DFT results

DFT (r2SCAN) predicts that GaAlSb2 (C222) has an electronic DOS in a window of about ±0.4 eV centered on the Fermi energy of 0.349 states/eV per atom.
DFT (r2SCAN) predicts that ScLi (P4/nmm) (2/2 superlattice) has an electronic DOS in a window of about ±0.4 eV centered on the Fermi energy of 1.215 states/eV per atom.
vdW-DF2 predicts that cubic Laves phase Pd2Sr (Fd-3m) has an electronic DOS in a window of about ±0.4 eV centered on the Fermi energy of 0.399 states/eV per atom.
vdW-DF-cx predicts that fcc Cu has an electronic DOS in a window of about ±0.4 eV centered on the Fermi energy of 0.288 states/eV per atom, a Drude ħω_p (rms average over x, y and z) of 9.216 eV and a direction-averaged ρλ of 6.561 10⁻¹⁶ Ω m². Measurements on it find a plasma energy of 8.76 eV (Drude fit to optical data).
DFT-PBE predicts that Cu2Ni2RhCo (Pmm2) (2/2 superlattice) has an electronic DOS in a window of about ±0.4 eV centered on the Fermi energy of 1.229 states/eV per atom, a DOS spin polarization near EF of -52.06 % and a largest local magnetic moment (spin contribution) of 1.731 μ_B.
DFT-PBE predicts that eta-Sn4Au (Ccce) has an electronic DOS in a window of about ±0.4 eV centered on the Fermi energy of 0.461 states/eV per atom.
DFT-PBEsol predicts that Co2Pt2Fe3Mn (Amm2) has an electronic DOS in a window of about ±0.4 eV centered on the Fermi energy of 1.059 states/eV per atom, a DOS spin polarization near EF of -22.85 % and a largest local magnetic moment (spin contribution) of 3.182 μ_B.
WC predicts that CdSe (Fm-3m) (remark: doubtful) has an electronic DOS in a window of about ±0.4 eV centered on the Fermi energy of 0.195 states/eV per atom.
PW91 gives NbW (Pm-3m) (1 + 1 superlattice) an electronic DOS in a window of about ±0.4 eV centered on the Fermi energy of 0.665 states/eV per atom.
DFT-PBEsol predicts that PdPtSi2 (Pmn21) (2 + 2 superlattice) (remark: doubtful: differences from other cells or methods may come from unequal k-meshes, smearings or other settings) has an electronic DOS in a window of about ±0.4 eV centered on the Fermi energy of 0.252 states/eV per atom.
rSCAN gives Ru2NbTi (P4/mmm) an electronic DOS in a window of about ±0.4 eV centered on the Fermi energy of 0.650 states/eV per atom.
DFT (r2SCAN) predicts that Pd3Ir2 (Immm) has an electronic DOS in a window of about ±0.4 eV centered on the Fermi energy of 1.274 states/eV per atom.
DFT-PBEsol gives GaInNAs (Pm) (1/1 superlattice) an electronic DOS in a window of about ±0.4 eV centered on the Fermi energy of 0.180 states/eV per atom.
SCAN gives Ni2GeSi (P21/m) an electronic DOS in a window of about ±0.4 eV centered on the Fermi energy of 0.294 states/eV per atom.
LDA (VWN) predicts that MgLi (P-6m2) (1/1 superlattice) has an electronic DOS in a window of about ±0.4 eV centered on the Fermi energy of 0.458 states/eV per atom.
DFT (r2SCAN) predicts that HfZrN2 (P-6m2) has an electronic DOS in a window of about ±0.4 eV centered on the Fermi energy of 0.242 states/eV per atom.
DFT-PBEsol predicts that InAlCa (P-4m2) (2/2 superlattice) has an electronic DOS in a window of about ±0.4 eV centered on the Fermi energy of 0.501 states/eV per atom.
DFT-PBEsol gives Mg2ZnCuO4 (P-6m2) (2 + 2 superlattice) an electronic DOS in a window of about ±0.4 eV centered on the Fermi energy of 0.240 states/eV per atom, a DOS spin polarization near EF of 0.69 % and a largest local magnetic moment (spin contribution) of 0.040 μ_B.
DFT-PBE gives Ti2AlN (P63/mmc) an electronic DOS in a window of about ±0.4 eV centered on the Fermi energy of 0.457 states/eV per atom.
DFT-PBE predicts that MnCoPtNi (P4mm) has an electronic DOS in a window of about ±0.4 eV centered on the Fermi energy of 1.163 states/eV per atom, a DOS spin polarization near EF of -38.10 % and a largest local magnetic moment (spin contribution) of 3.253 μ_B.
DFT (r2SCAN) predicts that TiNbCo2Pt2Al2 (Pmmm) (2 + 2 superlattice) (remark: doubtful: the average over energy may be far from the value at the Fermi level itself, and can even change the other way) has an electronic DOS in a window of about ±0.4 eV centered on the Fermi energy of 0.874 states/eV per atom.
WC gives FeCoNi (Pmm2) (1 + 1 superlattice) an electronic DOS in a window of about ±0.4 eV centered on the Fermi energy of 1.136 states/eV per atom, a DOS spin polarization near EF of -44.24 % and a largest local magnetic moment (spin contribution) of 2.409 μ_B.
PBE+U predicts that CuSr2O2Te (P4/mmm) has an electronic DOS in a window of about ±0.4 eV centered on the Fermi energy of 0.265 states/eV per atom.
DFT-PBE gives MnFeCo (I4mm) an electronic DOS in a window of about ±0.4 eV centered on the Fermi energy of 1.019 states/eV per atom, a DOS spin polarization near EF of 32.24 % and a largest local magnetic moment (spin contribution) of 2.528 μ_B.
DFT-PBE predicts that Zr2N (P4_2/mnm) has an electronic DOS in a window of about ±0.4 eV centered on the Fermi energy of 0.503 states/eV per atom.
RPBE predicts that SnTaS2 (P6_3/mmc) has an electronic DOS in a window of about ±0.4 eV centered on the Fermi energy of 0.291 states/eV per atom.
RPBE gives TaNbAsP (Imm2) (3 + 3 superlattice) an electronic DOS in a window of about ±0.4 eV centered on the Fermi energy of 0.268 states/eV per atom.
DFT (r2SCAN) predicts that SnTaSe4 (P2/m) has an electronic DOS in a window of about ±0.4 eV centered on the Fermi energy of 0.324 states/eV per atom.
PW91 predicts that Ag (Fm-3m) (remark: doubtful) has an electronic DOS in a window of about ±0.4 eV centered on the Fermi energy of 0.267 states/eV per atom.
DFT-PBE gives W2ZrHfN4 (P-6m2) (2/2 superlattice) an electronic DOS in a window of about ±0.4 eV centered on the Fermi energy of 0.190 states/eV per atom.
DFT-PBEsol predicts that Zr2Ta2Si3Ge (Pm) has an electronic DOS in a window of about ±0.4 eV centered on the Fermi energy of 0.462 states/eV per atom.
DFT-PBEsol gives Cr2ZrHfC2N2 (P3m1) (1/1 superlattice) (remark: not the ground state) an electronic DOS in a window of about ±0.4 eV centered on the Fermi energy of 0.662 states/eV per atom, a DOS spin polarization near EF of 49.86 % and a largest local magnetic moment (spin contribution) of 1.462 μ_B.